RPBE//r2SCAN+rVV10 gives the reaction F(g) → F(surface) on initially bare Cu(110), after adsorbing 11.2 F per nm² (0.72 nm² cell) (remark: r2SCAN+rVV10 missed its lab check; a rebuilt layer, which a real surface needn't reach) a coverage-averaged reaction energy, 0 → this coverage of -3.46 eV. HSE06//r2SCAN+rVV10 predicts that the reaction OH(surface) + HBr(g) → Br(surface) + H2O(g) on hydroxylated monoclinic HfO2(-111), with 2.3 terminal OH and 2.3 bridging OH per nm², after replacing 0.8 OH per nm² by Br (1.31 nm² cell) (remark: not checked against measurements) has a coverage-averaged reaction energy, 0 → this coverage of -0.51 eV. rev-vdW-DF2//r2SCAN+rVV10 predicts that the reaction Cl(g) → Cl(surface) on initially clean Mo(100) after adsorption of 20.2 Cl atoms per nm² (0.79 nm² supercell) (remark: r2SCAN+rVV10 missed its lab check; a rebuilt layer, which a real surface needn't reach; its electronic state is in doubt; r2SCAN+rVV10's magnetism here may be an artefact) has a coverage-averaged reaction energy, 0 → this coverage of -3.21 eV. r2SCAN+rVV10 predicts that the reaction OH(surface) + 1/2 F2(g) → F(surface) + 1/2 O2(g) + 1/2 H2(g) on hydroxylated β-Ga₂O₃(010) (terminal OH: 5.8 nm⁻², bridging OH: 5.8 nm⁻²) after 0.7 OH → F substitutions per nm² (1.37 nm² supercell) (remark: not checked against measurements) has a coverage-averaged reaction energy, 0 → this coverage of -0.77 eV. rev-vdW-DF2//r2SCAN+rVV10 predicts that the reaction NH3(g) → N(surface) + 3/2 H2(g) on initially clean Al(111) after adsorption of 10.9 N atoms per nm² (0.83 nm² supercell) (remark: r2SCAN+rVV10 missed its lab check; a rebuilt layer, which a real surface needn't reach) has a coverage-averaged reaction energy, 0 → this coverage of -1.04 eV. r2SCAN+rVV10 gives the reaction HF(g) → HF(surface, split or whole) on initially bare m-ZrO₂(-111) after adsorption of 3.0 HF/nm² (1.33 nm² supercell) (remark: not checked against measurements; a rebuilt layer, which a real surface needn't reach) a coverage-averaged reaction energy, 0 → this coverage of -2.01 eV and an interval-averaged reaction energy (coverage from 1.5/nm² to the current coverage) of -1.88 eV. RPBE//r2SCAN+rVV10 gives the reaction HCl(g) → HCl(surface, split or whole) on initially bare AlN(10-10) surface at HCl coverage of 9.7 nm⁻² (0.93 nm² supercell) (remark: not checked against measurements; a rebuilt layer, which a real surface needn't reach) a coverage-averaged reaction energy, 0 → this coverage of -1.71 eV and an interval-averaged reaction energy (coverage from 6.5/nm² to the current coverage) of -0.10 eV. RPBE//r2SCAN+rVV10 predicts that the reaction H(g) → H(surface) on initially bare W(110), after adsorbing 21.2 H per nm² (0.85 nm² cell) (remark: r2SCAN+rVV10 missed its lab check) has a coverage-averaged reaction energy, 0 → this coverage of -2.68 eV. RPBE//r2SCAN+rVV10 gives the reaction O(surface) + F2(g) → 2 F(surface) + 1/2 O2(g) on fluorinated α-Al₂O₃(0001), with 15.3 bridging F per nm², after replacing 0.7 O per nm² by 2 F each (1.37 nm² supercell) (remark: not checked against measurements; a rebuilt layer, which a real surface needn't reach) a coverage-averaged reaction energy, 0 → this coverage of -3.28 eV. RPBE//r2SCAN+rVV10 predicts that the reaction OH(surface) + 1/2 Cl2(g) → Cl(surface) + 1/2 O2(g) + 1/2 H2(g) on α-cristobalite SiO2(101) with 4.9 single silanols per nm², after replacing 4.9 OH per nm² by Cl (1.63 nm² cell) (remark: not checked against measurements) has a coverage-averaged reaction energy, 0 → this coverage of 1.61 eV. r2SCAN+rVV10 predicts that the reaction Cl(surface) + HF(g) → F(surface) + HCl(g) on partially F-substituted Si(100)-(2×1):Cl (one Cl per dimer atom, 1.7 Cl nm⁻² exchanged for F) (1.18 nm² supercell) (remark: this method missed its lab check on metals) has a coverage-averaged reaction energy, 0 → this coverage of -0.18 eV and an interval-averaged reaction energy (coverage from 0.8/nm² to the current coverage) of -0.18 eV. RPA@PBEsol//r2SCAN+rVV10 predicts that the reaction OH(surface) + HCl(g) → Cl(surface) + H2O(g) on fully Si–OH terminated 4H-SiC(0001) (one OH per top Si) after Cl replaces 6.1 × 10¹⁴ OH per cm² (0.98 nm² supercell) (remark: r2SCAN+rVV10 missed its lab check on metals; on the hexagonally stacked one of this polytype's two terraces; the starting surface has a lower form) has a coverage-averaged reaction energy, 0 → this coverage of 0.44 eV. r2SCAN+rVV10 predicts that the reaction H2O(g) → O(surface) + H2(g) on initially bare Ru(0001), after adsorbing 5.3 O per nm² (0.76 nm² cell) (remark: this method missed its lab check) has a coverage-averaged reaction energy, 0 → this coverage of -0.61 eV. r2SCAN+rVV10 gives the reaction NH3(g) → N(surface) + 3/2 H2(g) on N/RuAl(110) with 12.0 N atoms nm⁻² adsorbed on the originally clean surface (1.00 nm² supercell) (remark: this method missed its lab check; a rebuilt layer, which a real surface needn't reach; r2SCAN+rVV10's magnetism here may be an artefact) a coverage-averaged reaction energy, 0 → this coverage of 0.42 eV. RPBE//r2SCAN+rVV10 gives the reaction N(surface) + 3 HCl(g) → 3 Cl(surface) + NH3(g) on rearranged clean β-Si₃N₄(0001) following N → 3 Cl substitution at 4.0 sites/nm² (1.50 nm² supercell) (remark: not checked against measurements; a rebuilt layer, which a real surface needn't reach; its edge-sharing tetrahedra may be unusually reactive) a coverage-averaged reaction energy, 0 → this coverage of -2.50 eV and an interval-averaged reaction energy (coverage from 2.7/nm² to the current coverage) of 0.64 eV. RPBE//r2SCAN+rVV10 predicts that the reaction 1/2 F2(g) → F(surface) on F/InP(110) with 1.4 F atoms nm⁻² adsorbed on the originally clean surface (1.47 nm² supercell) (remark: r2SCAN+rVV10 missed its lab check on metals) has a coverage-averaged reaction energy, 0 → this coverage of -2.80 eV. rev-vdW-DF2//r2SCAN+rVV10 predicts that the reaction 1/2 F2(g) → F(surface) on F/GaN(10-10) with 18.3 F atoms nm⁻² adsorbed on the originally clean surface (0.99 nm² supercell) (remark: not checked against measurements; a rebuilt layer, which a real surface needn't reach) has a coverage-averaged reaction energy, 0 → this coverage of -3.09 eV and an interval-averaged reaction energy (coverage from 12.2/nm² to the current coverage) of -3.04 eV. RPBE//r2SCAN+rVV10 gives the reaction N(g) → N(surface) on N adsorbed on clean Ge(100)-p(2×2) with tilted dimers, 9.4 atoms/nm² (1.28 nm² supercell) (remark: r2SCAN+rVV10 missed its lab check on metals; a rebuilt layer, which a real surface needn't reach) a coverage-averaged reaction energy, 0 → this coverage of -4.52 eV. RPBE//r2SCAN+rVV10 predicts that the reaction O(surface) + 1/2 S2(g) → S(surface) + 1/2 O2(g) on initially bare anatase TiO2(101), after replacing 1.7 O per nm² by S (1.16 nm² cell) (remark: not checked against measurements) has a coverage-averaged reaction energy, 0 → this coverage of 1.98 eV. rev-vdW-DF2//r2SCAN+rVV10 gives the reaction Cl(g) → Cl(surface) on initially bare Ag(100), after adsorbing 9.0 Cl per nm² (1.33 nm² cell) (remark: r2SCAN+rVV10 missed its lab check; a rebuilt layer, which a real surface needn't reach) a coverage-averaged reaction energy, 0 → this coverage of -2.86 eV. rev-vdW-DF2//r2SCAN+rVV10 predicts that the reaction H(g) → H(surface) on initially bare wurtzite ZnO(10-10), after adsorbing 11.9 H per nm² (1.34 nm² cell) (remark: not checked against measurements) has a coverage-averaged reaction energy, 0 → this coverage of -2.67 eV. HSE06//r2SCAN+rVV10 gives the reaction S(surface) + H2O(g) → O(surface) + H2S(g) on single-layer MoS₂ after substitution of 11.5 S/nm² by O (1.40 nm² supercell) (remark: not checked against measurements) a coverage-averaged reaction energy, 0 → this coverage of 1.68 eV and an interval-averaged reaction energy (coverage from 8.6/nm² to the current coverage) of 1.91 eV. HSE06//r2SCAN+rVV10 gives the reaction H(surface) + 1/2 Cl2(g) → Cl(surface) + 1/2 H2(g) on Si₀.₅Ge₀.₅(100)-(2×1) surface with one H on each dimer atom, after Cl has replaced 0.8 H per nm² (1.23 nm² supercell) (remark: r2SCAN+rVV10 missed its lab check on metals; one random arrangement of the alloy) a coverage-averaged reaction energy, 0 → this coverage of -1.66 eV. RPBE//r2SCAN+rVV10 predicts that the reaction OH(surface) + HCl(g) → Cl(surface) + H2O(g) on hydroxyl-terminated cubic bixbyite In₂O₃(111) carrying 3.4 bridging OH groups per nm², after 1.1 OH groups per nm² were each replaced by one Cl (1.78 nm² supercell) (remark: not checked against measurements) has a coverage-averaged reaction energy, 0 → this coverage of -0.86 eV and an interval-averaged reaction energy (coverage from 0.6/nm² to the current coverage) of -0.85 eV. HSE06//r2SCAN+rVV10 gives the reaction O(surface) + 2 HF(g) → 2 F(surface) + H2O(g) on fluorinated MgO(111), with 13.1 bridging F per nm², after replacing 1.1 O per nm² by 2 F each (0.92 nm² cell) (remark: not checked against measurements; a rebuilt layer, which a real surface needn't reach) a coverage-averaged reaction energy, 0 → this coverage of -0.17 eV. r2SCAN+rVV10 predicts that the reaction OH(surface) + 1/2 Br2(g) → Br(surface) + 1/2 O2(g) + 1/2 H2(g) on Br-substituted hydroxylated hexagonal La₂O₃(0001) (rearranged OH termination, 5.0 OH replaced per nm²) (1.20 nm² supercell) (remark: not checked against measurements; a rebuilt layer, which a real surface needn't reach) has a coverage-averaged reaction energy, 0 → this coverage of 1.03 eV.